Calculated properties

1. monoclinic ZrO2 (#14), C_i, M_tot = 1 μ_B at q = -1, M_tot = 0 μ_B at q = -2, metastable state at q = -2: DFT-HSE06 (remark: one charge is never the lowest (negative U); such barriers missed their lab check, and real ones can be far lower) classical capture barrier from the configuration-coordinate curves (electron capture at charge -1) 0.05 eV, Marcus capture barrier (electron capture at charge -1) 0.04 eV
2. zinc-blende SiGe (#216), Vac_Ge-C_Si pair, atomically ordered alloy, net magnetization 1 μB/cell (q = -1), 0 μB/cell (q = -2): DFT-HSE06 (remark: the same atoms are lower as another defect; from an extrapolated curve; such barriers missed their lab check, and real ones can be far lower) classical capture barrier from the configuration-coordinate curves (hole capture at charge -2) 0.65 eV
3. GaN, Mg_Ga-As_N pair, charge 0, spin 1/2, about C3v symmetry, nucleus: N with 3 Ga at 1.91 to 1.93 Å and 1 Mg at 2.00 Å, 3.24 Å from the atom with the most spin, mean of 3 alike: DFT-HSE06 principal ¹⁴N hyperfine value (smallest in size) 4.18 MHz, principal ¹⁴N hyperfine value (middle in size) 4.21 MHz, principal ¹⁴N hyperfine value (largest in size) 14.3 MHz, core-polarization part of the isotropic ¹⁴N hyperfine coupling -3.31 MHz
4. AlV2C (#194), vacancy-mediated migration of Re, on the Al sublattice, in a pair with one Al vacancy: RPBE on r2SCAN geometries (remark: not checked against measurements; activation energies built on it missed their lab check) migration barrier (within the (001) plane) 1.32 eV, top of the highest hop in which the guest moves (above the lowest guest-vacancy pair) 1.32 eV
5. the aqueous conversion of [Hf(C7H3NO4)(OH)2(H2O)2] (pentagonal bipyramidal, singlet, ligand bound by 2 carboxyl O and 1 ring N) to [Hf(C7H3NO4)(OH)2(H2O)3] (dodecahedral, singlet, ligand bound by 2 carboxyl O and 1 ring N), balanced by liquid water; ligand, in any protonation state: dipicolinate: LC-ωPBE-D3(BJ)/SMD//B3LYP-D4 with no outer waters (remark: not checked against measurements) standard Gibbs energy change at 25 °C 26.7 kJ/mol
6. reconstructed C54 TiSi2(001) slab with 5.1 S per nm² adsorbed, removal of one surface atom as Ti(g), 1.57 nm² slab cell: r2SCAN+rVV10 (remark: not checked against measurements; a rebuilt layer, which a real surface needn't reach; an upper bound) removal energy (at the easiest site found, with any ligands taken from the surface) 6.58 eV
7. (CH3)3CNH2 adsorbed on Mo(110) with an O precoverage of 10.7 nm⁻², slab cell with a surface area of 1.12 nm²: RPBE//rev-vdW-DF2 (remark: the same calculation in rev-vdW-DF2 missed its lab check on clean surfaces; the layer has a lower arrangement that the search missed) adsorption energy (negative if bound) -0.23 eV
8. distorted cubic TaN(100) without adsorbates, Cl atom (bonded to Mo) of intact adsorbed MoCl5, surface coverage 0.65 nm⁻²: PBEsol ΔSCF on r2SCAN+rVV10 geometries (remark: not checked against measurements; the thin slab distorts; the surface is metastable, as it has a lower form; may be in another magnetic state; the slab is probably too thin, so it may be 0.4 eV off) core-level Cl 2p3/2 binding-energy shift (relative to Cl bonded to H in gaseous HCl, after adding the adsorbate-free surface's work function) -6.41 eV
9. ZrN (Fm-3m), Rh migration by the vacancy mechanism, on Zr's site, paired with a vacancy of Zr, rich limits set by the pure elements or spontaneous vacancies, ignoring other compounds: optB86b-vdW on r2SCAN geometries (remark: the same calculation in r2SCAN missed its lab check; diffusion in real samples may be far faster) activation energy of diffusion with equilibrium vacancies (Zr-rich) 5.40 eV, activation energy of diffusion with equilibrium vacancies (N-rich) 2.59 eV
10. Al2La (Fd-3m), randomly placed La atoms on Al sites, 5.9 per 100 lattice sites, or 9% of the Al sites: DFT-PBEsol (remark: from only two cells) shortest distance from La to the nearest La 2.88 Å, shortest distance from La to the nearest Al 2.96 Å, shortest distance from Al to the nearest Al 2.62 Å
11. interstitial H in amorphous In-Zn oxide (In:Zn = 2:1), 168-atom sample no. 4: HISS + transition-state theory with r2SCAN prefactors (remark: a learned potential made the glass; the activation energy is too high, to judge by measurements) log10 of the defect's diffusivity in cm²/s (charge +1, at 100 °C) -17.5, log10 of the defect's diffusivity in cm²/s (charge +1, at 200 °C) -14.3, log10 of the defect's diffusivity in cm²/s (charge +1, at 300 °C) -12.3, log10 of the defect's diffusivity in cm²/s (charge +1, at 400 °C) -10.9
12. Q³ α-cristobalite SiO2(101) surface (4.9 SiOH nm⁻²), band of the Si-O stretch of OH bonded to Si (mixed with the motion of the slab's own bonds; the higher in wavenumber of 2 such; 2 modes per cell) at the reacting site after the step O-HfCl3* + H2O → O-HfCl2(OH)* + HCl (earlier: HfCl4 binds at O-H and loses Cl as HCl), 1.6 nm² per periodic cell: r2SCAN+rVV10 (remark: not checked against measurements; the product may have lower forms) infrared intensity (per cell, field normal to the surface) 5.8 km/mol
13. reaction Al(CH3CH(CH2)CH3)F2* → Al(CH3CH(CH2)CH3)F* + F* on Al-terminated D023-ZrAl3(110): rev-vdW-DF2 Al-F distance in the transition state (breaking bond) 3.23 Å, magnitude of the transition state's imaginary frequency (rigid slab) 83 cm-1, net Bader charge on the adsorbate in the transition state -1.45 e, zero-point correction to the forward barrier -0.01 eV
14. gas-phase dissociation MoCl(NCMe)2 → MoCl(NCMe) + MeCN, NCMe: acetonitrile: B2GP-PLYP-D3(BJ)//ωB97X-D3(BJ) (remark: not checked against measurements; a ground state's spin is unsure) bond dissociation energy at 0 K 2.17 eV
15. V_O near the a-SiO2/β-Ga2O3(-201) interface, 2.9 Å from interface 1 on the β-Ga2O3 side, 4-fold Ga-coordinated site: DFT-r2SCAN (remark: one site in one model; not converged with the cell's size; the same calculation in HSE06 missed its lab check) transition level above valence band of β-Ga2O3 (+2/0) 2.08 eV, transition level above valence band of β-Ga2O3 (0/-2) 2.87 eV
16. layered hexagonal (held flat) GaN with Cr on 8.33% of the cation sites, stress-free, one quasi-random Ga44Cr4N48 cell: r2SCAN+rVV10 (remark: not checked against measurements) lattice constant a 3.323 Å, lattice constant c 4.622 Å
17. Zn3MgSe4 (#215), Ti_Zn, alloy with ordered site occupancies: DD-RSH-CAM distance from the Ti atom to its nearest neighbour, Se (charge +2) 2.39 Å, displacement of the Ti atom from the lattice site (charge +2) 0.01 Å, distance from the Ti atom to its nearest neighbour, Se (charge +1) 2.47 Å, displacement of the Ti atom from the lattice site (charge +1) 0.01 Å, distance from the Ti atom to its nearest neighbour, Se (charge 0) 2.58 Å, displacement of the Ti atom from the lattice site (charge 0) 0.00 Å
18. second activated complex formed as HF acts with H3O⁺ to break the Si–N bond of Si(OH)3-N(CH3)SiH3 (a cluster mimicking SiCN) in aqueous solution, 3 further explicit waters, etchant at 1 mol/L, its parts already together, associative path; at this point: Si-N breaks: ωB97M-V/SMD//B3LYP-D4 Si-N Wiberg bond order (bond to the leaving group) 0.10, intrinsic atomic orbital charge on the central Si 1.98 e, intrinsic atomic orbital charge on the leaving N -0.83 e
19. 4H-SiC (P63mc), Al on C's site, on the quasi-cubic site of C, net spin 1 μB at charge +4 and 2 μB at charge +3: HISS (remark: it has rearranged away from the named sites; the spin is unsure; an unsure charge correction; this method missed its lab check) transition level above valence band (+4/+3) 0.69 eV, transition level below conduction band (+4/+3) 2.99 eV
20. wurtzite AlN:Mg,Zr (12.5 cation% Mg, 12.5 cation% Zr, substituted only in every second basal plane), Al36Mg6Zr6N48 cell at zero stress, most favorable ferroelectric switching path found without constraints in 48 formula units: r2SCAN+rVV10 (remark: not checked against measurements) switching barrier 76.0 meV per formula unit
21. splitting of H2* into 2 H* on NiAl(110) terminated by both Al and Ni, with CH3 precoverage of 8.5 per nm², slab cell with a surface area of 0.94 nm²: rev-vdW-DF2 (remark: not checked against measurements) reaction energy (each species adsorbed separately) -0.34 eV
22. thermal ALD of Cu on Cu(111) from [Cu(iPr-amd)]2, then chd, doses: 10 Pa for 2 s then 100 Pa for 10 s, with 5 s purges, chd: 1,3-cyclohexadiene, iPr-amd: N,N'-diisopropylacetamidinate: a mean-field microkinetic model on optB88-vdW//rev-vdW-DF2 (worse than guessing on published processes) (remark: this model missed its lab check; the precursor already loosens a ligand as it lands; the model has no sink for the precursor's carbon, so any that stays limits growth; no sign that the precursor is stable) highest temperature of the ALD window (scanned from 50 to 400 °C) 50 °C
23. amorphous In2O3 (a-In2O3), O atom (bonded to 4 In; 2.92 Å from the defect) at an O vacancy (charge +2; the missing O was bonded to 4 In; nearest metals In at 2.5 Å, In at 2.5 Å, In at 2.5 Å, In at 2.7 Å and In at 3.5 Å): DFT-r2SCAN (remark: such values missed their lab check; a learned potential made the glass) quadrupole coupling C_Q of ¹⁷O 2.38 MHz, field-gradient asymmetry η 0.25
24. amorphous InGaZnO4 generated with a cooling rate of 3 K/ps, O atom (bonded to 2 In and 2 Zn; to 3 In and 1 Zn without the defect; 2.64 Å from the defect) at interstitial H (charge +1; as a hydroxyl; nearest metals Ga at 2.4 Å, Zn at 2.5 Å, In at 2.9 Å, Zn at 3.0 Å and Ga at 3.3 Å): HSE06 on r2SCAN geometries (remark: such values missed their lab check; a learned potential made the glass) quadrupole coupling C_Q of ¹⁷O 3.34 MHz
25. In-doped GaP (F-43m, 7.7×10²⁰ cm⁻³, 3.12% of Ga sites substituted), periodic dopants in charge state q = 0, undoped lattice parameters from r2SCAN, w/o SOC: TASK on r2SCAN geometries (remark: not checked against measurements) band velocity relative to the undoped band's (corrected for the array's band folding, conduction band, at the level that one electron per dopant would reach) 0.99, spectral weight kept by the unfolded band (conduction band, at the level that one electron per dopant would reach) 98 %, share of the band on In (conduction band, at the level that one electron per dopant would reach) 1.4 %, share of the band on the replaced atom before doping (conduction band, at the level that one electron per dopant would reach) 1.9 %
26. a-InGaZnO (In:Ga:Zn = 3:2:1), O atom (neighbours Ga at 1.85 Å (which has 4 O), Zn at 1.92 Å (5 O), In at 2.39 Å (5 O), In at 2.43 Å (6 O)), defect-free, melt-quenched sample 8, broadened by 1 eV, energy scale aligned to the experimental peak of ZnO: LAK with a full core hole on r2SCAN geometries (remark: not checked against measurements; a learned potential made the glass) peak cross-section of the O K-edge absorption (1st of 3 peaks) 0.82 Mb, peak cross-section of the O K-edge absorption (2nd of 3 peaks) 0.79 Mb, peak cross-section of the O K-edge absorption (3rd of 3 peaks) 0.77 Mb
27. zinc-blende GaAs (F-43m), Mg on Ga's site next to interstitial Li, charge 0, C2v symmetry, local vibrational mode: the 6th highest of 6: DFT-r2SCAN (remark: may lie within the host's longitudinal optical band) harmonic wavenumber 295 cm-1
28. an O vacancy near the interface of SiO2 on Si(111), 2.5 Å into the amorphous SiO2 from interface 2, at a site bonded to 2 Si: DFT-HSE06 (remark: one site in one model; a metastable level; the carrier is trapped on other atoms nearby; its rebonding leaves an atom further out short of a bond; the defect moves or rebonds away from this site; this method missed its lab check) transition level above valence band of Si (+2/+1) 0.48 eV, transition level below conduction band of Si (+2/+1) 0.65 eV
29. interstitial H near Si3N4 on polar Al0.25Ga0.75N faces, in amorphous Si3N4, 5.7 Å from interface 2 with N-face Al0.25Ga0.75N(000-1), bonded to 1 N in charge state +1 and to 1 Si in charge state -1: DFT-HSE06 (remark: one site in one model; shallow levels aren't counted; the defect moves or rebonds away from this site; its depth differs with its charge) stable charge with the Fermi level at the VBM of Al0.25Ga0.75N 1 e, stable charge with the Fermi level at the CBM of Al0.25Ga0.75N -1 e
30. amorphous In-Ga mixed oxide with a molar In-to-Ga ratio of 1:5, O atom (bonded to 3 Ga; 2.96 Å from the defect) at an O vacancy with one H 4.1 Å away (charge +1; as H on metal; the missing O was bonded to 3 Ga; the metals nearest to the vacant site are Ga at 2.2 Å, Ga at 2.6 Å, Ga at 2.9 Å, Ga at 3.1 Å and Ga at 3.1 Å): HSE06 on r2SCAN geometries (remark: such values missed their lab check; a learned potential made the glass) quadrupole coupling C_Q of ¹⁷O 5.16 MHz
31. non-polar orthorhombic (Pbcn) HfO2 with Sc on 6.25% of the cation sites and compensating vacancies on 1.56% of the O sites, clamped to the polar phase's (001) plane at -1% biaxial strain, in its own lowest orientation, one quasi-random Hf30Sc2O63 cell: r2SCAN+rVV10 effective coordination number of Sc 5.4, mean bond length of Sc 2.082 Å, effective coordination number of Hf 5.8, mean bond length of Hf 2.079 Å, effective coordination number of O 2.9, mean bond length of O 2.080 Å
32. adsorbed Co monomer on S-modified Pt(111) (¼ ML S): transition-state theory on RPBE with r2SCAN+rVV10's prefactor (remark: not checked against measurements; the added element's arrangement is assumed) rate per path of hopping in the easiest direction (25 °C) 200000 s⁻¹, rate per path of hopping in the easiest direction (100 °C) 5.6e+06 s⁻¹, rate per path of hopping in the easiest direction (250 °C) 2.6e+08 s⁻¹, rate per path of hopping in the easiest direction (400 °C) 2.1e+09 s⁻¹